Simulation summary

GaN, Li_Ga-Sc_Ga, charge -1, spin 1/2, about C1 symmetry, nucleus: Sc with 4 N at 1.99 to 2.11 Å, part of the defect, 4.65 Å from the atom with the most spin by r²SCAN on HSE06 geometries (remark: not checked against measurements; the sign means little, as η is near 1) => scandium-45 quadrupole coupling constant (QCC) 13.4 MHz
AlN, Sc_Al-V_Al, charge -2, spin 1/2, about C1 symmetry, nucleus: Sc with 5 N at 1.93 to 2.72 Å, part of the defect, 4.36 Å from the atom with the most spin by HSE06 (remark: not checked against measurements) => scandium-45 quadrupole coupling constant (QCC) -31.9 MHz, asymmetry parameter of the electric-field-gradient (EFG) tensor 0.86
MgO, F_O-Sc_Mg, charge 0, spin 1, about Cs symmetry, nucleus: Sc with 5 O at 2.19 to 2.26 Å and 1 F at 2.34 Å, part of the defect and with the most spin by HSE06 (remark: not checked against measurements; the ground state is unsure) => scandium-45 quadrupole coupling constant (QCC) 15.4 MHz, asymmetry parameter of the electric-field-gradient (EFG) tensor 0.67
baddeleyite-type HfO2, Sc_Hf center, charge +1, spin 1, about C1 symmetry, nucleus: Sc with 7 O at 2.11 to 2.21 Å, part of the defect, 2.16 Å from the atom with the most spin by r²SCAN on HSE06 geometries (remark: not checked against measurements; a lower, rearranged state exists) => scandium-45 quadrupole coupling constant (QCC) 8.32 MHz
4H-SiC, C_Si-Sc_Si, 4H polytype, charge 0, spin 1/2, on the hexagonal site of Si and the quasi-cubic site of Si, about Cs symmetry, nucleus: Sc with 4 C at 2.10 to 2.23 Å, part of the defect, 3.0 Å from the atom with the most spin by r²SCAN on HSE06 geometries (remark: not checked against measurements; the sign means little, as η is near 1) => scandium-45 quadrupole coupling constant (QCC) 10.3 MHz
monoclinic ZrO2 in P21/c, Sc on Zr's site next to Ti on Zr's site, charge 0, spin 1/2, about C1 symmetry, nucleus: Sc with 7 O at 2.12 to 2.34 Å, part of the defect, 2.19 Å from the atom with the most spin by PBEsol on HSE06 geometries (remark: not checked against measurements; a lower, rearranged state exists) => scandium-45 quadrupole coupling constant (QCC) 14.8 MHz
ordered Hf0.5Zr0.5O2 in Pc, Al_Hf-Sc_Hf, polar orthorhombic phase, Hf and Zr in alternate (001) planes, charge -1, spin 1/2, about C1 symmetry, nucleus: Sc with 7 O at 2.04 to 2.58 Å, part of the defect, 2.58 Å from the atom with the most spin by PBEsol on HSE06 geometries (remark: not checked against measurements; this charge is never the stable one) => scandium-45 quadrupole coupling constant (QCC) -17.9 MHz